Sr5Sn2IF (I4/mcm) was studied in r²SCAN, where its calculated density equals 4.22 g/cm^3, its decomposition energy (negative if stable) equals 93 meV atom⁻¹, its energy of cohesion equals 3.42 eV/atom and its density of states at the Fermi energy equals 0.01 per eV per atom.
Within r2SCAN+rVV10, IrLa3Sb5 (P63/mcm) is found to have a calculated density of 8.24 g/cm^3, a decomposition energy (negative if stable) of 211 meV atom⁻¹, an energy of cohesion of 4.75 eV/atom and a density of states at the Fermi energy of 0.44 per eV per atom.
Rb5AgRh4I18 (P3m1) was studied in vdW-DF-cx, where its calculated density equals 5.06 g/cm^3 and its decomposition energy (negative if stable) equals 77 meV atom⁻¹.
HgNbO3 (Pm-3m) was studied in r²SCAN, where its calculated density equals 8.81 g/cm^3, its decomposition energy (negative if stable) equals 280 meV atom⁻¹, its energy of cohesion equals 4.97 eV/atom and its density of states at the Fermi energy equals 0.40 per eV per atom.
Within r²SCAN, Be2CaN2 (I4/mcm) is found to have a calculated density of 2.68 g/cm^3, a decomposition energy (negative if stable) of 28 meV atom⁻¹ and an energy of cohesion of 5.10 eV/atom.
Ba24ClIn16P31 (P1) was studied in r²SCAN, where its calculated density equals 4.62 g/cm^3, its decomposition energy (negative if stable) equals 18 meV atom⁻¹ and its energy of cohesion equals 3.73 eV/atom.
Cd2Cl6Ru (Pnnm) was studied in r2SCAN+rVV10, where its calculated density equals 4.48 g/cm^3, its decomposition energy (negative if stable) equals 76 meV atom⁻¹ and its energy of cohesion equals 3.01 eV/atom.
Within PBEsol, Ta3WN4 (P-6m2) is found to have a calculated density of 15.52 g/cm^3, a decomposition energy (negative if stable) of 64 meV atom⁻¹ and a density of states at the Fermi energy of 0.36 per eV per atom.